DFT results

When Heusler Co2FeGe(110) (top layer Co2FeGe, then Co2FeGe) is calculated with r²SCAN, the isotropic part of the surface stress tensor (positive for tension) is 3.6 N/m.
We ran r²SCAN on a random substitutional alloy of SrW0.5Cr0.5O4 (space group I4_1/a, No. 88) and found that its mixing energy is 5.8 meV atom⁻¹, its regular solution parameter Ω is 0.138 eV per shared site, its D_calc is 5.21 g cm⁻³ and its deviation from Vegard's law, (V − V_Vegard)/V_Vegard is 0.4 %.
When Th3P4-type La3Te4(211) (top layer a half layer of Te, then Te and La) is calculated with r2SCAN+rVV10, the surface energy γ̄ (mean of top and bottom surfaces) is 0.69 J/m^2 and the azimuthally averaged mean surface stress (tensile > 0) is 0.8 N/m.
When H_{i} in Y4GeTe4 (space group C2/m, No. 12) (optimal growth conditions for forming the defect) is calculated with r2SCAN+rVV10 with HSE06 band edges, the defect formation energy E^f for a mid-gap Fermi level is 0.91 eV.
When the H_{i}–N_{i} center in monoclinic HfO2 (space group P2_1/c, No. 14) is calculated with r²SCAN (remark: H_i–N_i(-2) can rearrange into a lower defect; the host may rearrange around H_i–N_i(-2); H_i–N_i can rearrange into a lower defect), the metastable (−/2−) charge transition level above the VBM is 2.08 eV.
We ran r2SCAN with HSE06 band edges on O_{i} in ordered Mg0.25Cd0.75O (space group Pmmm, No. 47) (optimal growth conditions for forming the defect) (remark: further charges may be stable) and found that its charge-state 0 formation energy (E_F at the VB maximum) is 2.18 eV and its charge-state -1 formation energy (E_F at the VB maximum) is 4.29 eV.
When the C_{O}–Mo_{In} center in bixbyite In2O3 (space group Ia-3, No. 206) is calculated with HSE06 (remark: the host may rearrange around C_O–Mo_In(+8); C_O–Mo_In(+8) may not be converged; a level of C_O–Mo_In may be missing), the total magnetisation (charge state +8) is 1 μB.
When the (110) surface of C16 Zr2Ni (space group I4/mcm) (ending in half a plane of Zr over Zr) is calculated with r²SCAN, the Zr surface-atom displacement along the outward normal, referenced to the slab center is -0.35 Å.
When the (10-10) surface of SrMgAu2Ga2 (space group P-3m1) (ending in SrMg over AuGa) is calculated with r²SCAN, the electron work function is 2.71 eV.
We ran r2SCAN+rVV10 on MgMnIn4Se8(01-12) (space group R3m, No. 160) (top layer In, then In2Se2) and found that its electron work function is 4.96 eV.
We ran r2SCAN+rVV10 on BaTeSe3(001) (space group Pnma, No. 62) (top layer Se, then Ba) and found that its specific surface energy is 0.41 J/m^2.
When V_{O} in Ca2Al2O5 (space group Fmmm, No. 69) (8f (0.25, 0.25, 0.25)) is calculated with r2SCAN with HSE06 band edges (remark: further charges may be stable), the no. of unpaired electrons for defect charge +2 is 0.00, the no. of unpaired electrons for defect charge +1 is 1 and the no. of unpaired electrons for defect charge 0 is 0.00.
When Sb_{S} in Sb2S3 (space group P-1, No. 2) (Wyckoff position 2i (0.28, 0.43, 0.61), at the chemical potential limit that most favours the defect) is calculated with r2SCAN+rVV10 with HSE06 band edges, the charge-state +3 formation energy (E_F at the VB maximum) is -1.00 eV, the charge-state +2 formation energy (E_F at the VB maximum) is -0.23 eV, the charge-state +1 formation energy (E_F at the VB maximum) is -0.14 eV, the charge-state 0 formation energy (E_F at the VB maximum) is 1.11 eV and the charge-state -1 formation energy (E_F at the VB maximum) is 2.40 eV.
When ordered ScTe0.75Se0.25(110) (space group Cmmm, No. 65) (top layer a half layer of Te, then Sc) is calculated with r²SCAN, the isotropic part of the surface stress tensor (positive for tension) is 1.3 N/m.
When a Sm substitutional on Mg in MgP2O6 (space group C2/c) (Wyckoff 4e, fractional coordinates (0, 0.55, 0.25), defect formation energy minimized over allowed chemical potentials) is calculated with r2SCAN with HSE06 band edges (remark: further charges may be stable), the defect formation energy E^f for a mid-gap Fermi level is 1.44 eV.
We ran HSE06 on NaNd2OsO6(11-3) (space group P2_1/c, No. 14) (top layer O, then 2 O, from the bulk band edges) (remark: 4f levels left out) and found that its valence band maximum below the vacuum level is 5.77 eV.
We ran r2SCAN+rVV10 with HSE06 band edges on F on O's site in Ba4Bi2O (space group I4mm) and found that its (+/0) charge transition level below the CBM is 0.01 eV.
When ordered GeSe0.5S0.5(110) (space group Pmc2_1, No. 26) (top layer SeS, then Ge) is calculated with r2SCAN+rVV10, the S surface-atom displacement along the outward normal, referenced to the slab center is -0.21 Å and the Se surface-atom displacement along the outward normal, referenced to the slab center is 0.18 Å.
When N_{S} in Y4Si2O7S3 (space group I4_1/amd, No. 141) (16f (0.35, 0, 0)) is calculated with r2SCAN with HSE06 band edges, the free-to-bound emission linewidth at 300 K (electron capture in charge state 0) is 0.57 eV.
We ran r2SCAN with HSE06 band edges on SrSn(PO4)2 (space group C2/c) (remark: only lower bounds) and found that its n-type doping limit below the CBM is 0.96 eV.
We ran r²SCAN on InV2O5(023) (space group Cmcm, No. 63) (top layer O, then O, O, O, In and V2O) and found that its isotropic part of the surface stress tensor (positive for tension) is 1.6 N/m.
When Dy_{Sr} in Sr2CuGaO3S (space group P4/nmm, No. 129) (2c site (0.25, 0.25, 0.18), most favorable growth conditions for this defect) is calculated with r2SCAN with HSE06 band edges, the charge-state +1 formation energy (E_F at the VB maximum) is 0.44 eV and the charge-state 0 formation energy (E_F at the VB maximum) is 2.48 eV.
We ran HSE06 on KSmP4O12(010) (space group C2/c, No. 15) (top layer 2 O, then 2 O, from the bulk band edges) (remark: 4f levels left out) and found that its valence band maximum below the vacuum level is 8.76 eV.
When Mg2B(0001) (space group R3m, No. 160) (top layer Mg, then 2 B) is calculated with r²SCAN, the electron work function is 4.25 eV.
When ordered BaHf0.25Ti0.75O3(110) (space group I4mm, No. 107) (top layer a half layer of O, then Ba2Ti2O2, from the bulk band edges) is calculated with r²SCAN, the valence band maximum below the vacuum level is 6.07 eV.
When the (001) surface of BaCaCrF7 (space group P2/c) (ending in 3 F over Ba) is calculated with r2SCAN+U, the specific surface energy is 0.36 J/m^2.
We ran r2SCAN+rVV10 with HSE06 band edges on Ta_{W} in tungstenite (WS2) (space group P6_3/mmc, No. 194) (optimal growth conditions for forming the defect) and found that its defect formation energy E^f for a mid-gap Fermi level is -0.53 eV.
We ran r2SCAN+rVV10 on CrSbTe4 (space group C2/m, No. 12) and found that its exfoliation energy is 20.4 meV/Å², its energy of exfoliation is 100 meV atom⁻¹, its E_exf (unrelaxed layer) is 26.3 meV/Å², its exfoliation energy E_exf referenced to a more stable stacking sequence is 21.6 meV/Å² and its monolayer density of states at the Fermi level is 0.26 per eV per atom.
We ran r²SCAN on ordered ScSe0.75S0.25(201) (space group Cmmm, No. 65) (top layer Sc, then Sc2Se3S) and found that its specific surface energy is 0.54 J/m^2.
We ran r²SCAN on BaNiSn3(101) (space group I4mm, No. 107) (top layer Sn, then Ni) and found that its electron work function is 4.55 eV.
When Ge on Zr's site next to Y on Zr's site in monoclinic ZrO2 (space group P21/c) is calculated with HSE06 (remark: the host may rearrange around Ge_Zr–Y_Zr(+1)), the total magnetisation (charge state +1) is 2 μB.
When the Li_{Ga}–P_{N} center in wurtzite GaN is calculated with HSE06 (remark: Li_Ga–P_N(+4) can rearrange into a lower defect; Li_Ga–P_N(+4) has rearranged away from the named sites; Li_Ga–P_N can rearrange into a lower defect; shallow levels aren't counted), the highest stable charge state is 4 e.